MoFe3Si2 in P4/mmm, #123, uniaxial strain ε = +1.6% along [001] by HSE06 -> lowest zone-center optical phonon frequency (negative if imaginary) 145.7 1/cm